Computed values

compound, symmetry, system, method, remark, result
CoAuInBi, Pmn21, +1.5% shear strain between [001] and [010], DFT-LDA, -, electronic DOS in a window of about ±0.2 eV centered on the Fermi energy 0.630 states/eV per atom
Ti4MoN5, R-3m, +1% biaxial strain in the (0001) plane, GGA-PBE, -, strain component in the direction normal to (0001) -0.780 %
Co3NiSi8, Pmmm, "ε_[100] = +4.5%, uniaxial", PET-OMat-S (machine-learned potential), -, volume per atom 13.1 Å³/atom
fluorite-type cobalt disilicide, Fm-3m, "(110)-plane biaxial strain: -2.25%, cell clamped out of plane", PET-MAD-S 1.6 (machine-learned potential), without LO-TO splitting, maximum zone-center phonon frequency (no LO-TO splitting) 359 cm^-1
KLiNb2Se4, P-3m1, +2% uniaxial strain along [11-20], GGA-PBEsol, -, average lateral strain -0.479 %
zinc aluminate (ZnAl2O4), -, two-dimensional crystal, GGA-PBEsol, -, avg. NN distance r_NN 1.796 angstrom; separation of the outermost nuclei along the surface normal 6.896 angstrom; a-axis lattice constant 3.010 angstrom; mean distance between the O site and its first-shell neighbors 1.803 angstrom
ordered Cd0.5Hg0.5Se, P-4m2, "biaxial ε_∥ = -3%, (001) plane", PET-OMat-S (machine-learned potential), -, volume per atom 29.8 Å³/atom
beta-zinc pyrovanadate, -, at 12 GPa, DFT-LDA, -, hole effective mass (harmonic mean over directions) 2.214 m₀
Al3P2Sb, Imm2, -, PBE+D3(BJ), -, volume per atom 22.9 Å³/atom
Zn3InGaO6, R3m, "ε_[0001] = -3%, uniaxial", GGA-PBE, -, volume per atom 12.2 Å³/atom
ZrPtSe4, P2/m, "+3% uniaxial strain along [100], other dimensions held", PBE+D3(BJ), -, avg. NN distance r_NN 2.586 angstrom; distance from zirconium to the closest atom in its first coordination shell 2.674 angstrom; maximum first-shell Zr–neighbour separation r_max 2.690 angstrom
Sr2CdAlBi4, I-4m2, -, TPSS, -, electronic DOS in a window of about ±0.2 eV centered on the Fermi energy 0.241 states/eV per atom